First-principles data

compound  space group  case  method  result
Ca8Co  Fm-3m  +1.5% uniaxial strain along [110]  HSE12s  ΔE vs. the undeformed cell 0.847 meV atom⁻¹; axial stress under uniaxial loading (tensile positive) 0.422 GPa
RuMoV6  #123  -  SevenNet-0 (machine-learned potential)  single-crystal elastic constant C44 18.42 GPa; VRH Poisson's ratio 0.451
strontium hafnium oxide  #140  cell parameters taken from SrTiO3  PBEsol  wavenumber of the lowest-lying optical phonon at the Brillouin zone centre (negative if imaginary) -121.2 cm⁻¹; average high-frequency dielectric constant 4.498; n_∞ (orientational average) 2.121; Δn (n_e − n_o) 0.053
Mo3S4Se2  #8  -  LDA  computed energy gap 0.86 eV